Calculated properties

Q: What does r2SCAN give for Pd substituting for Cu in CuCNS (space group P63mc) (1 in 8)?
A: The unit-cell edge length a is 3.791 Å, the lattice parameter c is 10.99 Å, the d_avg (doped site to nearest atom) is 2.087 Å and the volumetric strain based on volume per atom is 0.850 %.

Q: What does PBEsol give for the (100) surface of W5Mo4 (space group C2/m) (4.7 Å film)?
A: The average DOS within approximately ±0.2 eV of the Fermi level is 1.297 states/eV per atom.

Q: What does r²SCAN+SOC give for a neutral Zr-on-Hf antisite (Zr(Hf)) in HfZr2MoC4 (space group R3m) (pure-element reservoirs, 32-atom supercell) (remark: doubtful: the cells may differ in a second way, such as a distortion that only some of them made, so their differences needn't come from the stated change)?
A: The formation energy is 0.04 eV.

Task: estimate the HISS result for PbSnPo2 (space group R-3m).
Answer: computed direct band gap 0.293 eV

Task: estimate the PBEsol+DMFT result for NbFeNiGa (space group I-4m2).
Answer: long-time d-shell moment in the paramagnet (maximum over sites) 0.352 Bohr magnetons and largest unscreened (instantaneous) d-shell local moment 1.785 Bohr magnetons

Task: estimate the PBEsol result for MgTi2O4 (space group Cmcm).
Answer: isotropic shear modulus μ (Hill approximation) 101.2 GPa, modulus of elasticity (Hill average) 260.6 GPa, Poisson's ratio (Hill) 0.288, longitudinal acoustic velocity (polycrystalline average) 8.662 km/s, transverse wave speed cT in a polycrystalline solid 4.725 km/s and Debye temperature from elastic constants 737.3 K

Q: What does MACE-MPA-0 (machine-learned potential) give for HfTiNi2Si2 (space group P-4m2)?
A: The volume per atom is 15.2 Å³/atom.

Q: What does r2SCAN give for the (110) surface of Ta3Pt4 (space group I4/mmm) (4.7 Å film)?
A: The average nearest-neighbor distance ⟨dNN⟩ is 2.567 Å, the film thickness (nucleus to nucleus) is 2.445 Å and the closest atom–atom distance is 2.553 Å.

Q: What does PBEsol give for the (001) surface of Sr3MgIn (space group Cmcm) (8.7 Å film) (remark: doubtful)?
A: The average DOS within approximately ±0.2 eV of the Fermi level is 0.845 states/eV per atom.

Q: What does PBEsol+DMFT give for BaCu3O4 (space group Cmmm)?
A: The long-time d-shell moment in the paramagnet (maximum over sites) is 0.456 Bohr magnetons and the largest unscreened (instantaneous) d-shell local moment is 0.909 Bohr magnetons.

Task: estimate the MACE-MPA-0 (machine-learned potential) result for Pb2Ti3O8 (space group C2/m).
Answer: lowest zone-centre optic mode frequency (negative when imaginary) 38.42 cm⁻¹

Q: What does r2SCAN give for a N substitutional on O (N(O)) in Hf2O (space group Pnnm) (1 out of 8)?
A: The substitutional energy is 1.54 eV.

Q: What does r2SCAN give for a (101)-oriented film of Nb4CrSi3 (thickness ≈ 9 Å, Ta substituted for the outermost Nb)?
A: The computed bandgap is 0.00 eV.

Q: What does MS0 give for a SrGeF(11-20) slab (space group R-3m) (d_slab = 4.1 Å)?
A: The EA is 2.52 eV.

Task: estimate the HSE06 result for the (010) surface of Sc6AsS5 (space group C2/m) (11.0 Å film).
Answer: work function 2.76 eV

Q: What does PBEsol give for a (100) film of Zr2Ge (about 10 Å thick, with Hf for the outermost Zr)?
A: The average DOS within approximately ±0.2 eV of the Fermi level is 1.097 states/eV per atom.

Task: estimate the PBEsol result for SrMgAg2Zn2 (space group P-3m1).
Answer: volume per atom 21.0 Å³/atom

Q: What does EAM (force field) give for Ta3Ti3WCo5 (space group Imm2)?
A: The isotropic shear modulus μ (Hill approximation) is 37.23 GPa, the modulus of elasticity (Hill average) is 103.3 GPa, the highest Γ-point phonon frequency of the simulation cell is 286.4 cm⁻¹, the energy relative to the composition-weighted average of Ti6WCo5 and Ta6WCo5 in their Immm forms is 54.73 meV/atom, the Poisson's ratio (Hill) is 0.388 and the longitudinal acoustic velocity (polycrystalline average) is 4.304 km/s.

Task: estimate the MGGAC result for Mo2Cr3Fe (space group R-3m).
Answer: average DOS within approximately ±0.4 eV of the Fermi level 1.229 states/eV per atom

Task: estimate the PBEsol result for CaLaPd4Ge2 (space group P-6m2).
Answer: elastic stiffness constant C33 79.37 GPa, elastic stiffness constant C44 26.34 GPa, Poisson's ratio (Hill) 0.317, longitudinal acoustic velocity (polycrystalline average) 3.919 km/s, transverse wave speed cT in a polycrystalline solid 2.029 km/s and Debye temperature from elastic constants 251.2 K

Q: What does mBEEF give for a neutral Ta vacancy defect (Vac(Ta)) in HfTaFe4 (space group F-43m) (pure-element reservoirs, 24-atom supercell) (remark: doubtful: it includes the strain energy of another functional's geometry)?
A: The formation energy is 2.68 eV.

Task: estimate the r2SCAN result for O substituting for N (next to 3 Ta and 3 W) in TaW3N4 (space group P-6m2) (1 in 16) (remark: doubtful: the cells may differ in a second way, such as a distortion that only some of them made, so their differences needn't come from the stated change).
Answer: unit-cell edge length a 2.881 Å, lattice parameter c 11.62 Å, doped-site bond distance d_avg, averaged over the 6 nearest neighbours 2.301 Å and volumetric strain based on volume per atom 1.088 %

Q: What does LDA give for a Ti4InGa(100) slab (space group C2/m) (d_slab = 13.5 Å)?
A: The average DOS within approximately ±0.2 eV of the Fermi level is 1.423 states/eV per atom.

Task: estimate the r2SCAN result for a neutral Cd vacancy defect (Vac(Cd)) in Cs2CdS2 (space group Ibam) (pure-element reservoirs, 50-atom supercell).
Answer: formation energy 4.01 eV

Q: What does r2SCAN give for a NiAu2CuSn2(100) slab (space group Immm) (d_slab = 7.9 Å)?
A: The γ_surf is 0.91 J/m².

Task: estimate the PBEsol result for a manganese ditelluride(001) slab (space group Pa-3) (d_slab = 6.3 Å).
Answer: average DOS within approximately ±0.2 eV of the Fermi level 0.589 states/eV per atom, spin polarization around the Fermi energy -49.05 % and maximum site-projected spin moment 3.083 Bohr magnetons

Q: What does HSE06 give for a neutral Ge vacancy (site 1 of 12) in SnGe6Si (space group Cm) (32-atom cell)?
A: The average DOS within approximately ±0.4 eV of the Fermi level is 0.115 states/eV per atom.

Task: estimate the SG4 result for a Bi substitutional on Pb (Bi(Pb)) (next to 5 S and 1 Se) in Pb4S3Se (space group Cmmm) (1 out of 16) (remark: doubtful: it includes the strain energy of another functional's geometry).
Answer: substitutional energy 0.69 eV

Q: What does HSE06 give for Ta substituting for Sr in SrRh2B2 (space group Fddd) (1 in 8)?
A: The substitutional energy is 4.21 eV.

Q: What does PET-MAD-S 1.6 (machine-learned potential) give for a Zn4STe3(100) slab (space group I-42m) (d_slab = 8.8 Å)?
A: The γ_surf is 0.76 J/m².

Q: What does r²SCAN+rVV10 give for a (11-20)-oriented surface of barium hexafluoronickelate(IV) (space group R-3m) (d_slab = 11.0 Å)?
A: The EA is 7.08 eV.

Task: estimate the r2SCAN result for NiAs-type niobium monosulfide.
Answer: average DOS within approximately ±0.2 eV of the Fermi level 0.651 states/eV per atom and ⟨vF⟩ 5.575 10⁵ m/s